First-principles data

Formula, System, Theory, Remark, Result
amorphous Hf₄₁Si₁₁N₄₈ with one Hf atom replaced by Ir, averaged over the different sites, DFT (r2SCAN), not checked against measurements; a learned potential made the glass; some hops don't start from their lowest state; only 1 site gave a value; sites were chosen for an easy hop of the host's atom, binding energy to a neighbouring Hf vacancy (positive if they attract) -0.42 eV; activation energy of the vacancy hop relative to Hf's own (barrier difference less binding) -0.18 eV
Y on Hf's site in amorphous Hf41Si11N48, mean over sites, RPBE on r2SCAN geometries, not checked against measurements; a learned potential made the glass; sites were chosen for an easy hop of the host's atom, binding energy to a neighbouring Hf vacancy (positive if they attract) 0.20 eV; barrier to hop into a neighbouring Hf vacancy 1.23 eV; activation energy of the vacancy hop relative to Hf's own (barrier difference less binding) -0.62 eV
amorphous Hf₄₁Si₁₁N₄₈ with one Hf atom replaced by Sn, averaged over the different sites, RPBE on r2SCAN geometries, not checked against measurements; a learned potential made the glass; some hops differ from the host atom's; sites were chosen for an easy hop of the host's atom, binding energy to a neighbouring Hf vacancy (positive if they attract) 0.15 eV